KP3Zn4 (space group R-3m, #166), P_Zn defect, Wyckoff 6c, x = 0, y = 0, z = 0.41, in the chemical potential limit that most favors the defect
functional: r2SCAN with HSE06 band edges
remark: further charges may be stable
defect formation energy with E$_{F}$ halfway between the VBM and CBM: 2.18 eV